Calculated properties

monoclinic HfO2 (P21/c), Lu on Hf's site next to Y on Hf's site, charge -1, spin 1/2, about C1 symmetry, nucleus: Hf with 7 O at 2.04 to 2.26 Å, 3.91 Å from the atom with the most spin by hybrid DFT (HSE06) (remark: this charge is never the stable one; the isotropic part lacks core polarization) -> A$_{iso}$(¹⁷⁷Hf) -2.65 MHz, ¹⁷⁷Hf anisotropic hyperfine parameter b (A∥ = a + 2b) -0.05 MHz